Simulation summary

Formula & Symmetry & System & Method & Remark & Result \\
\hline
Al(CH3)3 adsorbed on Mo(321) & - & - & rev-vdW-DF2 & this method missed its lab check on binding energies; some starts fell apart, so it may be short-lived & harmonic ΔG$_{ads}$ at 200 °C, 10 Pa -1.10 eV; harmonic ΔG$_{ads}$ at 300 °C, 10 Pa -0.82 eV; harmonic ΔG$_{ads}$ at 400 °C, 10 Pa -0.54 eV \\
Lu4PdGa12 & Im-3m & r2SCAN structure & PBEsol + Boltzmann transport with a constant relaxation time & the same calculation in r2SCAN missed its lab check on Hall coefficients for a constant mean free path & low-field ordinary Hall constant at 295 K (positive if hole-like) 2.45 ×10⁻¹⁰ m³/C \\